Q: What does r2SCAN, from the Fermi surface give for ordered Zr0.75Ti0.25N (R-3m, no. 166)?
A: The average plasma frequency ω_p is 6.79 eV.

Q: What does DFT-r2SCAN give for CuAlSeS (I212121, no. 24)?
A: The volume is 20 Å3/atom.

Task: estimate the r2SCAN+U, with HSE06's ε∞ result for Y3FeO6 (Cmc21).
Answer: maximum longitudinal piezoelectric voltage coefficient 15.8 mV m/N, maximum electromechanical coupling coefficient k_t² 0.2 %, highest piezoelectric coupling k² for thickness-shear vibration 0.9 % and maximum piezoelectric energy-harvesting FOM (e31,f)²/(ε_0ε_r) 0.6 GPa

Q: What does DFT-HSE06 give for Cu2InAlTe4 (I-4, no. 82) (temperature: 300)?
A: The largest principal value of the lattice thermal conductivity tensor at 300 K (HSE06, phonon BTE) is 6.73 W m⁻¹ K⁻¹, the HSE06-BTE average κ_lat at 300 K with no isotope scattering is 6.80 W m⁻¹ K⁻¹, the Γ_4ph/Γ_total of heat-carrying modes (300 K, BTE, HSE06) is 15.0 %, the MFP below which phonons contribute 50% of κ_lat at 300 K (HSE06, BTE) is 132.9 nm, the lattice contribution to the a-axis thermal conductivity at 300 K (HSE06 + BTE) is 6.73 W m⁻¹ K⁻¹ and the lattice thermal conductivity κ_b at 300 K from HSE06 BTE calculations is 6.73 W m⁻¹ K⁻¹.